Simulation summary

Q: What does r²SCAN+rVV10 give for P-6m2 WN(10-12) on I41/a BaWO4(001)?
A: The smallest cross-interface atomic separation is 1.96 Å and the potential step due to the interface dipole is 0.92 eV.

Task: estimate the r²SCAN+rVV10 with HSE06 band edges result for the titanium dioxide (110) [P4₂/mnm]/titanium cobalt antimonide (110) [F4̄3m] heterojunction.
Answer: VBM of TiO₂ relative to TiCoSb -2.52 eV and CBM of TiO₂ relative to TiCoSb -0.54 eV

Q: What does r²SCAN+rVV10 give for PdCoO₂(011̄2) [R3̄m] grown on arsenic triselenide (010) [P2₁/c]?
A: The smallest cross-interface atomic separation is 2.44 Å and the potential step due to the interface dipole is 0.35 eV.

Q: What does HSE06 with spin–orbit coupling give for In0.625Ga0.375As0.8125P0.1875/InP on InP(001)?
A: The CBM of InP relative to In₀.₆₂₅Ga₀.₃₇₅As₀.₈₁₂₅P₀.₁₈₇₅ is 0.288 eV, the VBM of In₀.₆₂₅Ga₀.₃₇₅As₀.₈₁₂₅P₀.₁₈₇₅ relative to InP is 0.370 eV, the calculated band gap of In₀.₆₂₅Ga₀.₃₇₅As₀.₈₁₂₅P₀.₁₈₇₅ is 0.725 eV and the calculated band gap of InP is 1.384 eV.

Q: What does r²SCAN give for Ti₄P₃/β-Ga₂O₃(001)?
A: The interface energy E_int is -1.18 J m⁻².

Q: What does r²SCAN+rVV10 with HSE06 band edges give for the indium arsenide (100) [F4̄3m]/indium phosphide (100) [F4̄3m] heterojunction, fit 2?
A: The VBM of InAs relative to InP is 0.40 eV.

Q: What does HSE give for Si→Ge substitution at the CoSi₂(001)/Si(001) interface (7-fold coordination model) (1.69×10¹⁴ per cm²) (remark: the contact is strongly strained; an idealized interface; the same calculation in r2SCAN failed its lab check)?
A: The ΔE vs. main interface site (Si site, Si interior) is 0.03 eV, the relative energy (Si site in the 3rd Si atomic layer vs. main interface site) is 0.00 eV and the energy at the Si site in bulk CoSi₂ relative to the main interface site is 0.62 eV.

Task: estimate the r²SCAN+rVV10 result for antimony trisulfide (100) [Pnma] grown on iron monosilicide (110) [P2₁3].
Answer: ideal work of separation (W_sep) 1.57 J m⁻², smallest cross-interface atomic separation 2.06 Å and potential step due to the interface dipole -0.88 eV